Calculated properties

1. Mg<sub>3</sub>Zr<sub>2</sub> [R-3m]: HSE06 calculated band-gap energy 0.0 eV
2. In<sub>2</sub>Al<sub>3</sub>P<sub>2</sub>Sb<sub>3</sub> [R3m]: AM05 V/N 28 Å3/atom